First-principles data

compound & symmetry & system & theory & result & experiment \\
\hline
ordered PtGe0.25Si0.75 & Pm & - & PBE & average volume per atom 15.8 A^3/atom & - \\
BaPbTi2O6 & P4/mmm & - & PET-MAD-S 1.6 (machine-learned potential) & average volume per atom 12.4 A^3/atom & - \\
Ga4Se3S & P3m1 & - & PBE+D3+SOC & calculated bandgap 1.09 eV & - \\
TaFe2 & Fd-3m & - & SevenNet-0 (machine-learned potential) & polycrystalline longitudinal sound velocity 4.227 km s⁻¹; polycrystalline transverse sound velocity 1.965 km s⁻¹; Debye characteristic temperature from elastic data 280.1 K & - \\
gallium telluride & - & 2D sheet, biaxial in-plane strain ε = -0.75% & PBE+D3(BJ) & lowest zone-centre optic mode frequency (negative when imaginary) 43.30 1/cm & - \\
scrutinyite-type tin dioxide & - & - & PET-OMat-S+D3(BJ) (machine-learned potential) & Debye characteristic temperature from elastic data 491.7 K & SnO2 (rutile, P42/mnm): Debye temperature 563 K \\
HfNb3WC5 & R3m & +1% (0001) biaxial strain & PBEsol & calculated bandgap 0.00 eV & - \\
NbW3Se8 & Pmm2 & -3% strain along [100], no Poisson relaxation & GFN1-xTB (tight binding) & N(E) within ~0.4 eV of E_F 0.306 states/eV per atom; energy difference ΔE with respect to the unstrained lattice 8.407 meV/atom; axial stress under uniaxial loading (tensile positive) -4.967 GPa & - \\
tetragonal perovskite lead titanate & - & +1% (001) biaxial strain, out-of-plane dimension fixed & PBE0 & calculated direct band gap 4.682 eV & - \\
RuRhCo2 & Cmmm & -0.8% biaxial strain in the (001) plane & PBEsol & average volume per atom 11.7 A^3/atom & - \\
SnSi5C6 & P3m1 & - & r2SCAN & average volume per atom 11.2 A^3/atom & - \\
Ta5SiC6 & P31m & - & MACE-MPA-0 (machine-learned potential) & compression modulus 213 GPa & - \\
RhSbCo2O6 & R3 & - & r2SCAN & maximum site-projected spin moment 2.650 Bohr magnetons & - \\
LiInSeTe & I212121 & +1.5% (001) biaxial strain, out-of-plane dimension fixed & PBE & m_h* (harmonic average over directions) 0.406 m₀; energy difference ΔE with respect to the unstrained lattice 2.151 meV/atom; average in-plane normal stress (+ tensile, − compressive) 0.790 GPa & - \\
Ag7MnAs4 & P-42m & pressurized to 1 GPa & PBE & net magnetization 0.25 μB/atom & - \\
V2S5 & Cmmm & at 1 GPa & LDA & net magnetization 0.00 μB/atom & - \\